Calculated properties

According to r²SCAN+rVV10, an Au monomer on Nb(110) has a distance to the nearest Nb atom (at its lowest site) of 2.69 Å, a height above the clean surface's outermost atom (at its lowest site) of 2.07 Å, a Bader charge (at its lowest site) of -0.72 e and a magnitude of its Hirshfeld spin moment (at its lowest site) of 0.00 μB.